Within r²SCAN+rVV10, an unsupported 6-cation-layer Hf0.5Zr0.5O2 (001) slab cleaved from the monoclinic P21/c phase (Hf and Zr in alternate planes, with 1 NH3 taken up on each face per 27 Å² cell) (remark: not checked against measurements; sensitive to the arrangement of H) is found to have a separation of cation layers 1 and 2 (layer 1 at the face with the higher vacuum level) of 2.613 Å, a separation of cation layers 2 and 3 (layer 1 at the face with the higher vacuum level) of 2.608 Å, a separation of cation layers 3 and 4 (layer 1 at the face with the higher vacuum level) of 2.611 Å, a separation of cation layers 4 and 5 (layer 1 at the face with the higher vacuum level) of 2.609 Å and a separation of cation layers 5 and 6 (layer 1 at the face with the higher vacuum level) of 2.612 Å. Within r²SCAN+rVV10, an antipolar o-HfO2 (100) film (Pbca, freestanding, 6 cation layers thick) (indexed on a 10.0 × 5.2 × 5.0 Å cell, with 1 NH3 taken up on each face per 26 Å² cell) (remark: not checked against measurements) is found to have a cation interlayer distance d_1,2, counted from the surface and averaged over the two sides of the slab of 2.258 Å, a cation interlayer distance d_2,3, counted from the surface and averaged over the two sides of the slab of 2.691 Å and a cation interlayer distance d_3,4, counted from the surface and averaged over the two sides of the slab of 2.297 Å. Within r²SCAN+rVV10, an isolated slab with 5 metal-atom layers built from bulk ferroelectric Pca21 ZrO2 in the (111) orientation (polar axis c, 1×2 cell, with 3 × (OH⁻ added on the positive face and H⁺ added on the negative face) per 92 Å² cell) (remark: not checked against measurements) is found to have an interlayer spacing between cation layers 1 and 2 (numbered from the positively polarized surface) of 2.935 Å, an interlayer spacing between cation layers 2 and 3 (numbered from the positively polarized surface) of 2.930 Å, an interlayer spacing between cation layers 3 and 4 (numbered from the positively polarized surface) of 2.955 Å and an interlayer spacing between cation layers 4 and 5 (numbered from the positively polarized surface) of 2.955 Å.